1. Ca2CuO3 (space group Immm): hybrid DFT (HSE06) density of electronic states g(E) within roughly 0.4 eV on either side of the Fermi level 0.099 states/eV per atom
2. ZrTiN (space group Pmmn), P substituting for N, 1 in 8: HISS density of electronic states g(E) within roughly 0.4 eV on either side of the Fermi level 0.447 states/eV per atom